Calculated properties

Q: What does LDA on r²SCAN+rVV10 geometries give for a Pca2_1 Hf0.5Zr0.5O2 (101) slab in vacuum (8 cation layers) (polarization along c, alternating Hf and Zr planes, 3 O per 37 Å² cell on each surface replaced by 2 F each) (remark: not checked against measurements; includes the effect of the field from its faces' net charge)?
A: The slab excess energy over the bulk crystal and isolated HF and H2O at 0 K, divided by the combined area of both faces is -0.883 J/m², the energy with respect to the bulk monoclinic (P21/c) phase and isolated HF and H2O molecules at 0 K is -210.1 meV per cation and the total-energy change per oxygen atom of the bare film replaced by 2 F, with uptake of HF and release of H2O (exothermic if negative) is -2.250 eV.

Task: estimate the PBEsol on r²SCAN+rVV10 geometries result for a freestanding HfO2 thin film with (111) orientation and 8 cation layers derived from the R3 bulk structure (indexed with a = 5.1 Å, b = 5.1 Å, c = 5.1 Å, no adsorbates, positive and negative faces defined by the polarization of the unrelaxed slab) (remark: not checked against measurements; the film left that phase as it relaxed, and what it became depends on the search).
Answer: slab energy in excess of the bulk crystal divided by the total area of both surfaces 0.816 J/m², energy with respect to the bulk monoclinic (P21/c) phase 332.6 meV per cation and vacuum level (VL) offset of the +P face with respect to the −P face -3.36 eV

Task: estimate the r²SCAN on r²SCAN+rVV10 geometries result for a free-standing (011) film of 8 cation layers cut from polar orthorhombic (Pca21) ZrO2 (polar axis c, with 1 × (O replaced by 2 Cl) on each face per 38 Å² cell, faces named by its polarization as cut) (remark: not checked against measurements; the film left that phase as it relaxed, and what it became depends on the search).
Answer: slab excess energy over the bulk crystal and isolated HCl and H2O at 0 K, divided by the combined area of both faces 0.607 J/m², energy with respect to the bulk monoclinic (P21/c) phase and isolated HCl and H2O molecules at 0 K 229.2 meV per cation and vacuum level (VL) offset of the +P face with respect to the −P face 0.00 eV